{"formula": "the gas-phase dissociation V(SMe)4 → V(SMe)3 + SMe", "xc": "B2GP-PLYP-D3(BJ)//ωB97X-D3(BJ)", "remark": "not checked against measurements", "bond dissociation energy at 0 K [eV]": 3.20}
{"formula": "gas-phase dissociation BCl2(OtBu) → BCl2 + OtBu", "xc": "CCSD(T)//ωB97X-D3(BJ)", "remark": "not checked against measurements", "bond dissociation energy at 0 K [eV]": 5.88}
{"formula": "gas-phase dissociation Ru(vtms)(CO)3 → Ru(CO)3 + SiMe3(vinyl)", "case": "vtms: vinyltrimethylsilane", "xc": "ωB97M-V//ωB97X-D3(BJ)", "remark": "not checked against measurements", "bond dissociation energy at 0 K [eV]": 1.73}
{"formula": "gas-phase dissociation InMe2(SiMe3) → InMe2 + SiMe3", "xc": "CCSD(T)//ωB97X-D3(BJ)", "remark": "not checked against measurements", "bond dissociation energy at 0 K [eV]": 2.68}
{"formula": "the gas-phase dissociation CrO2(NMe2)2 → CrO2(NMe2) + NMe2", "xc": "B2GP-PLYP-D3(BJ)//ωB97X-D3(BJ)", "remark": "not checked against measurements; the double hybrid and the other functionals disagree; spin-contaminated", "bond dissociation energy at 0 K [eV]": 4.42}
{"formula": "gas-phase dissociation Cu(OtBu) → Cu + OtBu", "xc": "CCSD(T)//ωB97X-D3(BJ)", "remark": "not checked against measurements", "bond dissociation energy at 0 K [eV]": 2.94}
{"formula": "gas-phase dissociation GaCl(NEt2) → Ga(NEt2) + Cl", "xc": "CCSD(T)//ωB97X-D3(BJ)", "remark": "not checked against measurements", "bond dissociation energy at 0 K [eV]": 2.44}
{"formula": "gas-phase dissociation CoCp(C4H6) → Co(C4H6) + Cp", "case": "ligand: butadiene", "xc": "ωB97M-V//ωB97X-D3(BJ)", "remark": "not checked against measurements; the double hybrid and the other functionals disagree; a ground state's spin is unsure", "bond dissociation energy at 0 K [eV]": 3.86}
{"formula": "gas-phase dissociation SbH(iPr)2 → SbH(iPr) + iPr", "xc": "ωB97M-V//ωB97X-D3(BJ)", "remark": "not checked against measurements", "bond dissociation energy at 0 K [eV]": 2.17}
{"formula": "the gas-phase dissociation Pt(C2Me2)(CO)2 → Pt(CO)2 + MeC≡CMe", "case": "C2Me2: 2-butyne", "xc": "B2GP-PLYP-D3(BJ)//ωB97X-D3(BJ)", "remark": "not checked against measurements", "bond dissociation energy at 0 K [eV]": 1.31}
{"formula": "gas-phase dissociation AsMe2(NHtBu) → AsMe(NHtBu) + CH3", "xc": "r2SCAN-D4//ωB97X-D3(BJ)", "remark": "not checked against measurements", "bond dissociation energy at 0 K [eV]": 2.35}
{"formula": "gas-phase dissociation ZrF3(NMe2) → ZrF3 + NMe2", "xc": "CCSD(T)//ωB97X-D3(BJ)", "remark": "not checked against measurements", "bond dissociation energy at 0 K [eV]": 3.96}
{"formula": "gas-phase dissociation SbCl3(SMe2) → SbCl2(SMe2) + Cl", "xc": "CCSD(T)//ωB97X-D3(BJ)", "remark": "not checked against measurements", "bond dissociation energy at 0 K [eV]": 3.42}
{"formula": "gas-phase dissociation SbH2(OSiMe3) → SbH(OSiMe3) + H", "xc": "B2GP-PLYP-D3(BJ)//ωB97X-D3(BJ)", "remark": "not checked against measurements", "bond dissociation energy at 0 K [eV]": 2.62}
{"formula": "gas-phase dissociation YCp2Br → YCpBr + Cp", "xc": "r2SCAN-D4//ωB97X-D3(BJ)", "remark": "not checked against measurements", "bond dissociation energy at 0 K [eV]": 4.40}
{"formula": "the gas-phase dissociation Pd(OH)(Me-amd) → Pd(Me-amd) + OH", "case": "Me-amd: N,N'-dimethylacetamidinato", "xc": "ωB97M-V//ωB97X-D3(BJ)", "remark": "not checked against measurements", "bond dissociation energy at 0 K [eV]": 2.85}
{"formula": "gas-phase dissociation SiCl3(iPr-amd) → SiCl2(iPr-amd) + Cl", "case": "iPr-amd: N,N'-diisopropylacetamidinato", "xc": "r2SCAN-D4//ωB97X-D3(BJ)", "remark": "not checked against measurements", "bond dissociation energy at 0 K [eV]": 4.36}
{"formula": "the gas-phase dissociation TaCl4(hfac) → TaCl4 + hfac", "case": "hfac: hexafluoroacetylacetonato", "xc": "PBE0-D3(BJ)//ωB97X-D3(BJ)", "remark": "not checked against measurements", "bond dissociation energy at 0 K [eV]": 4.16}
{"formula": "the gas-phase dissociation LaCp2(SiH3) → LaCp2 + SiH3", "xc": "PBE0-D3(BJ)//ωB97X-D3(BJ)", "remark": "not checked against measurements", "bond dissociation energy at 0 K [eV]": 2.53}
{"formula": "gas-phase dissociation GaH2(hmds) → GaH(hmds) + H", "case": "hmds: bis(trimethylsilyl)amido", "xc": "ωB97M-V//ωB97X-D3(BJ)", "remark": "not checked against measurements", "bond dissociation energy at 0 K [eV]": 3.38}
{"formula": "the gas-phase dissociation ScCp2(SiH3) → ScCp2 + SiH3", "xc": "B2GP-PLYP-D3(BJ)//ωB97X-D3(BJ)", "remark": "not checked against measurements", "bond dissociation energy at 0 K [eV]": 2.61}
{"formula": "removal of C₂H₄ from gaseous TiF₄(C₂H₄) to leave TiF₄", "xc": "CCSD(T)//ωB97X-D3(BJ)", "remark": "not checked against measurements; some of this molecule's thresholds have a large triples correction", "bond dissociation energy at 0 K [eV]": 0.16}
{"formula": "the gas-phase dissociation Fe(CO)3(OH2) → Fe(CO)2(OH2) + CO", "xc": "CCSD(T)//ωB97X-D3(BJ)", "remark": "not checked against measurements; some of this molecule's thresholds have a large triples correction; spin-contaminated", "bond dissociation energy at 0 K [eV]": 1.62}
{"formula": "gas-phase dissociation HfCl3(hmds) → HfCl2(hmds) + Cl", "case": "hmds: bis(trimethylsilyl)amido", "xc": "PBE0-D3(BJ)//ωB97X-D3(BJ)", "remark": "not checked against measurements", "bond dissociation energy at 0 K [eV]": 5.19}